Simulation summary

v2-sregTM gives a neutral Ca interstitial in Ca5Si2Bi (Fmmm) (32-atom cell) (remark: doubtful: the average over energy may be far from the value at the Fermi level itself, and can even change the other way) a density of states within about 0.4 eV of the Fermi energy of 0.432 states/eV per atom. DFT (PBEsol) gives niobium-site zirconium (site 2 of 2) in rhombohedral C5Nb2Ta2Ti (R3m) (1-in-8 replacement) a density of states within about 0.4 eV of the Fermi energy of 0.319 states/eV per atom. r²SCAN+rVV10 gives rhombohedral FeLa2O6Zn (R-3) (remark: doubtful: the cell's symmetry or starting geometry may have kept it from a lower structure) a density of states within about 0.4 eV of the Fermi energy of 0.150 states/eV per atom and a spin polarization near the Fermi level of 96.87 %. DFT (PBEsol) predicts that copper-site gold (site 4 of 4) in trigonal Ag2AlCu2 (P3m1) (dopant: Au, 6.25%) has a density of states within about 0.4 eV of the Fermi energy of 0.275 states/eV per atom. r²SCAN+D3(BJ) gives selenium-site antimony (site 5 of 7) in monoclinic Pt4S3Se7Ti (Cm) (dopant: Sb, 7.14%) a density of states within about 0.4 eV of the Fermi energy of 0.167 states/eV per atom. HISS predicts that ZrTiSe3Te (P3m1) (remark: doubtful) has a density of states within about 0.4 eV of the Fermi energy of 0.121 states/eV per atom. HSE06 hybrid DFT predicts that rhombohedral AsAu3Mg4 (R-3m) has a density of states within about 0.4 eV of the Fermi energy of 0.242 states/eV per atom. DFT-LDA predicts that a neutral molybdenum monovacancy in trigonal AlMo2 (P-3m1) (27-site supercell) has a density of states within about 0.4 eV of the Fermi energy of 0.535 states/eV per atom.